Simulation summary

SnGe3Se2S2 (space group Pm), -1.5% equibiaxial strain in (001) | GLLB-SC | effective mass of electrons 0.24 m0
HfO2 (space group P42/nmc), -0.5% biaxial strain in the (001) plane | SCAN | effective mass of electrons 0.88 m0
H2TeO4 (space group P2_12_12_1), -2.25% equibiaxial strain in (001) | r2SCAN+D3(BJ) | effective mass of electrons 0.56 m0
H2HgGeO4 (space group Pmc2_1), keeping the H2HgSiO4 lattice | SCAN (remark: doubtful: a control may not isolate what it is meant to, or may not be quite as described) | effective mass of electrons 0.27 m0
GeSi3O8 (space group Pmmm), +0.8% equibiaxial strain in (001) | vdW-DF-cx | effective mass of electrons 0.40 m0
24R-SiC | PBE+D3(BJ) | effective mass of electrons 0.46 m0; vs measured: SiC (6H, P63mc): electron mass = 0.69 m_e
W2TeO9 (space group Cmmm) | WC (remark: doubtful) | effective mass of electrons 0.21 m0
MgZnO2 (space group R3m), -0.75% equibiaxial strain in (10-10) | DFT (r2SCAN) | effective mass of electrons 0.28 m0
Pb2SnTiO6 (space group P4/mmm) | DFT-PBE (remark: doubtful) | effective mass of electrons 0.76 m0
SiO2 (space group Pna2_1), +3% equibiaxial strain in (001) | PBE+D3(BJ) | effective mass of electrons 0.56 m0; vs measured: SiO2 (amorphous): electron mass = 0.5 m_e (film, tunnelling effective mass, thermally grown thin oxide, Fowler-Nordheim tunnelling)
GaAlO3 (space group Cm), ε_biax = +3% in the (100) plane, all other strains zero | BLYP+D3(BJ) | effective mass of electrons 0.30 m0
SrPbTi2O6 (space group I-42m) | DFT-PBEsol (remark: doubtful) | effective mass of electrons 0.62 m0